Crystal & Symmetry & System & Theory & Remark & Result \\
\hline
alpha-gallium nitride & - & Zn-vacancy pair ($\mathrm{Zn_{Ga}}$–$\mathrm{V_{N}}$), in its lowest form at each charge & DD-r2SCAN & not checked against measurements & Ω$_{rel}$ at q = 0 -1.3 Å3; biaxial strain coefficient of the formation energy, (001) plane, tensile strain positive, charge state q = 0 38 meV/%; strain derivative of the defect formation energy under uniaxial tension along [100], charge state 0 13 meV/% \\
amorphous phase of In-Ga-Zn-O with 2:1:1 cation stoichiometry & - & Zn atom (neighbours O at 1.96, 2.02, 2.03 and 2.29 Å; H at 1.84 Å; nearest metal Ga at 2.88 Å; 1.77 Å from the defect) at an O vacancy holding one H (charge +1; as H on metal; the missing O was bonded to 1 In, 2 Ga and 1 Zn; nearest metals Ga at 1.8 Å, Zn at 1.8 Å, In at 2.2 Å, Ga at 2.9 Å and In at 3.7 Å) & LAK ΔSCF on r2SCAN geometries & not checked against measurements; a learned potential made the glass; without the cell's charged background, about 0.2 eV higher per unit of positive charge & ΔE$_{B}$(Zn 2p) with respect to the pristine-film Zn average 0.42 eV \\
titanium nitride (TiN) & Fm$\bar{3}$m, cubic & type A step edge (close-packed, square-microfaceted) on the titanium-terminated (111) face, unreconstructed, one layer high, from the vicinal (223) surface with terraces 12.0 Å wide, lowest-energy edge termination in PBEsol at midway chemical potentials, whose least coordinated atom is N with 3 neighbours, with 1.3 more N atoms per period than the crystal and its terraces would have & PBEsol & the same calculation in r2SCAN+rVV10 missed its lab check; the unreconstructed terrace may be unstable against steps & step energy per repeat unit at the midpoint of the pure-element chemical potential limits -619 meV; E$_{step}$ per unit length (μ midway between the pure-element limits) -208.0 meV/Å; formation energy per step period at the chemical potential of elemental titanium 1972 meV; formation energy per step period at the chemical potential of elemental nitrogen -3211 meV \\
*Ti(CH$_{3}$)Cl$_{3}$ → *TiCl$_{3}$ + *CH$_{3}$ on the Al-terminated (110) facet of Al$_{3}$Ti & - & - & harmonic transition-state theory on rev-vdW-DF2 & this method missed its lab check on barriers; the program warned about an electronic state & log10 of the forward rate constant in s⁻¹ at 200 °C 7.5; log10 of the forward rate constant in s⁻¹ at 300 °C 8.7; log10 of the forward rate constant in s⁻¹ at 400 °C 9.5; base-10 logarithm of the per-site reverse rate constant in s⁻¹ at 300 °C and unit coverages 10.0; base-10 logarithm of the reactive sticking coefficient at 300 °C 0.0 \\
ditungsten carbide (W$_{2}$C) & P$\bar{3}$1m, trigonal & Fe substitutional on W ($\mathrm{Fe_{W}}$) & PBEsol on r2SCAN geometries & not checked against measurements & solution energy of Fe relative to bulk Fe and bulk W 0.59 eV \\
o-phase Hf$_{0.5}$Zr$_{0.5}$O$_{2}$ with W(001) top and bottom electrodes & - & O atom (bonded to 1 Hf at 2.04 Å and 2 Zr at 2.15 to 2.16 Å; 3.3 Å from the defect's centre; 3.6 Å into the orthorhombic Hf0.5Zr0.5O2 from the electrode's outer plane that the polarization points towards) at an O vacancy (2.0 Å into the orthorhombic Hf0.5Zr0.5O2 from the electrode's outer plane that the polarization points towards) in a stack & LAK ΔSCF on r2SCAN geometries & atoms' shifts narrowly missed their lab check; one small model of the interface; the oxide's binding energies are probably too high & Fermi-level-referenced O 1s binding energy (calibrated with one measured line) 530.71 eV \\
H2 adsorbed on Ru(0001) precovered with 9.8 NH per nm² & - & 1.02 nm² cell & r2SCAN+rVV10//rev-vdW-DF2 & the same calculation in rev-vdW-DF2 missed its lab check on clean surfaces & E$_{ads}$ (negative if bound) -0.12 eV \\
gas-phase abstraction from the vanadium complex V(N(CH$_{3}$)$_{2}$)4 by CH$_{3}$, yielding V(CH$_{3}$NCH$_{2}$)(N(CH$_{3}$)$_{2}$)3 and CH$_{4}$ & - & - & ωB97M-V//ωB97X-D3(BJ) & this method missed its lab check on activation energies & activation enthalpy at 298 K relative to the separated reactants on the triplet surface 29.4 kJ/mol \\
GaAlAs$_{2}$ (space group P-4m2) in which Cd replaces 6.25% of the Ga atoms (6.8×10²⁰ cm⁻³) & - & ordered alloy, periodic array of neutral dopants, at the undoped r2SCAN lattice, no spin-orbit coupling & TASK on r2SCAN geometries & the same calculation in HSE06 missed its lab check & optical effective mass of the valence-band holes 0.514 m0; unscreened plasma frequency 1.36 eV \\
monoclinic HfO2 & P21/c & Sc on Hf's site next to Si on Hf's site, charge -2, spin 1/2, about C1 symmetry, nucleus: O with 1 Si at 1.66 Å, 1 Hf at 2.07 Å and 1 Sc at 2.19 Å, 1.66 Å from the atom with the most spin & PBEsol on HSE06 geometries & - & Fermi contact hyperfine coupling a$_{iso}$ of ¹⁷O -48.1 MHz; anisotropic ¹⁷O hyperfine coupling constant b (A∥ = a + 2b) -8.89 MHz; nuclear quadrupole coupling constant of ¹⁷O -2.82 MHz; local spin population from Voronoi analysis 0.056 electrons \\
monoclinic zirconia & P2$_{1}$/c, monoclinic & La-vacancy pair ($\mathrm{La_{Zr}}$–$\mathrm{V_{O}}$), in its lowest form at each charge & DD-r2SCAN & the supercell may bias an open shell's anisotropy; not checked against measurements & lowest principal elastic dipole moment at charge 0 (positive sign: defect expands the lattice) 3.5 eV; P$_{2}$ (q = 0), elastic dipole tensor eigenvalue with P$_{1}$ ≤ P$_{2}$ ≤ P$_{3}$ (positive for expansion) 12.3 eV; maximum eigenvalue of the elastic dipole tensor P$_{ij}$ for q = 0 (positive = expansive) 16.5 eV \\
interstitial O in amorphous In-Ga-Zn oxide (In:Ga:Zn = 10:1:1) & - & at a site where it rests at charge 0 as a peroxide ion, with O bonded to In at 2.17 Å, In at 2.21 Å, and O bonded to In at 2.16 Å, In at 2.24 Å, Fermi level at the conduction band minimum, against ½O2 & HISS & a learned potential made the glass; not checked against measurements, and a related check on crystals missed; a single hole may be bound too weakly; one site in one model & charged-state formation energy (q = -1) 0.32 eV \\
low-density a-InGaZnO$_{4}$ (ρ = 4.75 g/cm³) & - & O atom (neighbours Ga at 1.79 Å (which has 4 O), Ga at 1.85 Å (4 O), In at 2.08 Å (6 O)), defect-free, quenched sample 7, 1 eV broadening, energy scale calibrated to ZnO's measured peak & r2SCAN with a full core hole & not checked against measurements; a learned potential made the glass & cross section at the 1st of 3 maxima in the O K-edge NEXAFS spectrum 0.98 Mb; σ$_{peak}$ (O K-edge, 2nd of 3 peaks) 0.96 Mb; O K-edge XANES intensity at the top of peak 3 of 3 (as a cross section) 0.50 Mb \\
Cu & Fm-3m & solute Co on the (111) surface, unreconstructed, with the A step (close-packed, with a square microfacet), on the vicinal (557) surface with terraces 12.4 Å wide, one Co per 7.6 Å of step, with Co in place of a top-layer Cu atom at the step's foot & RPBE on rescaled PBEsol geometries & - & Co magnetic moment 1.7 μB \\
amorphous In-Ga-Zn oxide (In:Ga:Zn = 1:2:1) & - & Ga atom (with a share of the trapped electrons; neighbours O at 1.86, 1.88 and 1.91 Å; nearest metal In at 2.76 Å; 1.31 Å from the defect) at an O vacancy with one H 3.9 Å away (charge -1; as H on metal; the missing O was bonded to 2 Ga and 1 Zn; the metals nearest to the vacant site are Ga at 1.3 Å, Ga at 2.1 Å, In at 2.1 Å, Ga at 3.3 Å and Ga at 3.4 Å) & HSE06 on r2SCAN geometries & such values missed their lab check; a learned potential made the glass; metals trap two of the electrons, and in HSE06 such forms are almost never as stable as charge +1 & nuclear quadrupole coupling constant C_Q of ⁷¹Ga -14.2 MHz; quadrupolar asymmetry parameter η$_{Q}$ 0.61 \\
amorphous In-Ga oxide (In:Ga = 2:1) & - & In atom (bonded to 6 O; 3.84 Å from the defect) at an O vacancy (charge 0; the missing O was bonded to 2 In and 1 Ga; nearest metals Ga at 1.6 Å, In at 1.9 Å, In at 2.6 Å, Ga at 3.1 Å and In at 3.6 Å) & HSE06 on r2SCAN geometries & such values missed their lab check, which had only other elements; a learned potential made the glass & ¹¹⁵In quadrupolar coupling constant C_Q -251 MHz \\
α-cristobalite SiO2(101) with 4.9 single silanols per nm² & - & reaction O-Zr(NEtMe)2(OH)* + H2O → O-Zr(NEtMe)(OH)2* + HNEtMe (co-reactant's ligand exchange; following O-H* + Zr(NEtMe)4 → O-Zr(NEtMe)3* + HNEtMe and then O-Zr(NEtMe)3* + H2O → O-Zr(NEtMe)2(OH)* + HNEtMe; the grafted Zr is bonded to one O and one OH of the surface), 1.63 nm² cell & HSE06-D3(BJ)//r2SCAN+rVV10 & - & computed HOMO–LUMO gap of the thin slab before reaction (including surface states) 4.51 eV; top of the slab's occupied states referenced to vacuum before the step -5.69 eV; E$_{LUMO}$ of the slab vs. vacuum (before the step) -1.18 eV; computed E$_{LUMO}$ − E$_{HOMO}$ of the thin slab in the TS configuration (surface states counted) 4.82 eV; computed gap between the highest occupied and lowest unoccupied levels of the reacted thin slab (surface states included, any gaseous product removed) 4.98 eV; E$_{HOMO}$ − E$_{vac}$ of the slab after the reaction step with any gaseous product removed -6.07 eV \\
alpha-tin monoxide & - & F-In pair ($\mathrm{F_{O}}$–$\mathrm{In_{Sn}}$), charge 0, atom: O with 3 Sn at 2.16 to 2.23 Å, 1 In at 2.41 Å and 1 F at 2.70 Å, 2.4 Å from the defect & r2SCAN ΔSCF & such values missed their lab check & ΔBE(O 1s) vs. defect-free bulk -0.20 eV; O 1s initial-state CLS vs. defect-free bulk -0.18 eV; core-hole screening component of the oxygen 1s XPS chemical shift vs. the defect-free crystal -0.02 eV \\
amorphous HfO$_{2}$ on an amorphous InGa$_{3}$Zn$_{2}$O$_{8}$ substrate & - & Ga atom (bonded to 3 O at 1.81 to 1.91 Å and 1 Ga at 2.44 Å; 2.2 Å from the defect's centre; 6.6 Å into the amorphous InGa3Zn2O8 from the other interface) at an O vacancy with added 2 H (charge +2; 5.9 Å into the amorphous InGa3Zn2O8 from the interface) in a stack & PBEsol ΔSCF on HSE06 geometries & atoms' shifts narrowly missed their lab check; one small model of the interface; includes a wider rearrangement of the stack; atoms move off their sites; the passivant doesn't stay bonded at the defect & ΔE$_{B}$(Ga 2p) referenced to the average line position inside the a-InGa$_{3}$Zn$_{2}$O$_{8}$ layer without the defect -0.19 eV; Ga 2p binding energy shift due to initial-state effects, relative to the line averaged over the interior of the amorphous InGa$_{3}$Zn$_{2}$O$_{8}$ before the defect is introduced 0.35 eV; screening contribution to the Ga 2p binding-energy shift with respect to the average inside the a-InGa$_{3}$Zn$_{2}$O$_{8}$ without the defect -0.54 eV \\
reaction IrF6* → IrF5* + F* on Si-terminated IrSi(011) (axes b < a < c) precovered with 7.6 CH3 per nm² & - & 1.57 nm² cell & RPBE//rev-vdW-DF2 & the layer rearranges into a higher form than its reference, and a lower one may exist; the clean surface's value is doubtful & coverage-induced shift of the transition-state energy from its clean-surface value, both relative to the gas phase 2.78 eV \\
zirconium carbide (ZrC) & Fm$\bar{3}$m, cubic & Ta diffusion via vacancies, on Zr's site, paired with a vacancy of Zr, rich limits set by the pure elements or spontaneous vacancies, ignoring other compounds & PBEsol on r2SCAN geometries & the same calculation in r2SCAN missed its lab check; a lower path may be missing; diffusion in real samples may be far faster & diffusion activation energy at the equilibrium vacancy concentration under Zr-rich conditions 12.83 eV; diffusion activation energy at the equilibrium vacancy concentration under C-rich conditions 11.86 eV \\
TiRu & Pm$\bar{3}$m, cubic & Rh substitutional on Ru ($\mathrm{Rh_{Ru}}$) & PBEsol on r2SCAN geometries & not checked against measurements & solution energy of Rh relative to bulk Rh and bulk Ru -0.09 eV \\
Zn4SeS3 & P-43m & Fe on Zn's site, an ordered alloy & r2SCAN with HSE06 band edges & less sure for a partly filled d or f shell; the host's gap may be too narrow; this method missed its lab check & E(+1/0) - E$_{VBM}$ 0.99 eV; E$_{CBM}$ - E(+1/0) 2.05 eV; E(0/−1) - E$_{VBM}$ 2.71 eV; E$_{CBM}$ - E(0/−1) 0.33 eV \\
amorphous gallium zinc oxide with an atomic Ga:Zn ratio of 1:2 & - & Zn atom (neighbours O at 1.97, 2.02, 2.13 and 2.24 Å; H at 1.64 Å; nearest metal Zn at 2.57 Å; 1.64 Å from the defect) at interstitial H (charge -1; as H on metal; nearest metals Zn at 1.6 Å, Zn at 1.7 Å, Zn at 2.3 Å, Zn at 2.5 Å and Ga at 2.9 Å) & r2SCAN ΔSCF & not checked against measurements; a learned potential made the glass; usually not the lowest form at this charge; without the cell's charged background, about 0.2 eV higher per unit of positive charge & ΔE$_{B}$(Zn 2p) with respect to the pristine-film Zn average -0.12 eV \\
T-phase (P4mm) PbZr$_{0.5}$Ti$_{0.5}$O$_{3}$ (001) layer between two grounded Ir (001) contacts & - & 17 cation planes thick, ending in PbO, ordered alloy, fcc Ir strained to fit the film, abrupt single-domain model & r2SCAN+rVV10 & not checked against measurements & lower principal value of the electrode's lattice-mismatch strain when fitted to the film (positive if stretched) 3.7 %; max. principal electrode strain for lattice matching to the film (tensile > 0) 3.7 % \\
β-Si$_{3}$N$_{4}$(0001) slab capped with 6.0 NH$_{2}$/nm² and 6.0 NH/nm² & - & etch step (*N)SiF3 + FNO(g) → *N(NO) + SiF4(g) (FNO breaking the last Si-N back bond; once the site has reacted with 2 HF), 1.50 nm² cell & HSE06-D3(BJ)//r2SCAN+rVV10 & - & computed HOMO–LUMO gap of the thin slab before the step, including surface states 4.50 eV; highest occupied orbital energy of the initial slab on the absolute vacuum scale -5.32 eV; energy of the lowest unoccupied state of the initial slab, referenced to vacuum -0.82 eV; computed electronic band gap of the thin slab model at the end of the step, including surface states, with any evolved gas removed 3.87 eV; vacuum-referenced energy of the slab's highest occupied state after reaction and desorption of any volatile product -5.33 eV; slab LUMO energy vs. vacuum after reaction, with any gas-phase product removed -1.46 eV \\
TaCl$_{5}$ on the fluorinated β-Ga$_{2}$O$_{3}$(010) surface carrying 2.9 terminal and 8.7 bridging F atoms per nm² & - & coverage 0.73 per nm², intact & r2SCAN+rVV10 & not checked against measurements; the surface is metastable, as it has a lower form & adsorption energy E$_{ads}$ (negative = exothermic) -2.09 eV \\
hafnium silicate (HfSiO$_{4}$) & I4$_{1}$/amd, tetragonal & F-N pair ($\mathrm{F_{O}}$–$\mathrm{N_{O}}$), in its lowest form at each charge & HSE06 & not checked against measurements & hydrostatic strain-induced shift in formation energy for charge state q = 0 at ΔV/V = -1.5% 67 meV; hydrostatic strain-induced shift in formation energy for charge state q = 0 at ΔV/V = +1.5% -68 meV; strain-induced shift in formation energy under -2% in-plane biaxial strain on (001), charge state q = 0 93 meV; strain-induced shift in formation energy under +2% in-plane biaxial strain on (001), charge state q = 0 -99 meV; ΔE$_{form}$ (-1% strain, uniaxial stress ∥ [100], q = 0, most stable orientation) -5 meV; ΔE$_{form}$ (+1% strain, uniaxial stress ∥ [100], q = 0, most stable orientation) -52 meV \\
aqueous oxidation of the Si-H bond of Si(SiH3)(NH2)(OH)-H (a cluster model of silicon with nitrogen) by HO2⁻ & - & 3 further explicit waters, etchant at 1 mol/L, multistep oxidation & DLPNO-CCSD(T)/CBS//B3LYP-D4 plus ωB97M-V/SMD solvation & this method missed its lab check; probably overstates the barrier, as another protonated group would leave first; B3LYP-D4 and ωB97M-V disagree, so the saddle may be misplaced & activation free energy at 25 °C (largest rise from the reactants or any earlier minimum, on or off the pathway) 46.5 kJ/mol; log10 of the Eyring rate constant per bond (s⁻¹) at 25 °C and 1 M etchant 4.6 \\
an O vacancy with added S near the interface of amorphous HfO2 on amorphous In3GaZn2O8 & - & 0.1 Å into the amorphous HfO2 from interface 1 & TASK & one site in one model; a metastable level in HSE06; the glass itself may hold the carrier; the defect moves or rebonds away from this site; includes a wider rearrangement of the stack; its depth differs with its charge; the same calculation in HSE06 missed its lab check & (+4/+3) charge transition level above the a-In$_{3}$GaZn$_{2}$O$_{8}$ VBM 0.98 eV \\
Dy2O3 & Ia-3 & Sc on Dy's site, on the 8a site with 6 O neighbours at a mean 2.28 Å & DD-RSH-CAM & a further charge may be stable & only stable charge state 0.00 e \\
OH⁻-induced Si–Si cleavage of SiH$_{2}$(SiH$_{3}$)-SiH$_{3}$ in water (cluster model for Si) & - & 6 further explicit waters, etchant at 1 mol/L, associative path & r2SCAN-D4/SMD//B3LYP-D4 & this method missed its lab check & Gibbs free energy of the reactant complex relative to the separated reactants at 25 °C 29.1 kJ/mol; relative Gibbs energy of TS1 (Si-O formation, 25 °C, separated reactants taken as zero) 49.9 kJ/mol; ΔG(INT1, adduct) at 25 °C relative to separated reactants 38.0 kJ/mol; ΔG‡ of TS2 (Si–Si scission, 25 °C) measured from the separated reactants 62.1 kJ/mol; G$_{rel}$ of intermediate 2 after bond scission and attachment of a new group to the center (25 °C, reference: separated reactants) 43.1 kJ/mol; Gibbs energy ΔG of transition state 3 (hydrogen transfer step) with respect to infinitely separated reactants at 25 °C 34.7 kJ/mol \\